Calculated properties

| formula | space group | case | theory | remark | defect formation energy [eV] |
|---|---|---|---|---|---|
| cubic ordered Ta$_{0.25}$Nb$_{0.75}$C | Pm$\bar{3}$m | V$_{\mathrm{Ta}}$[0] defect, 32-atom cell, from the pure elements | SevenNet-0 (machine-learned potential) | - | 3.71 |
| Cd3SeTe2 | C2 | neutral Cu interstitial, 24-atom cell, from the pure elements | optB88-vdW | doubtful: it includes the strain energy of another functional's geometry | 0.95 |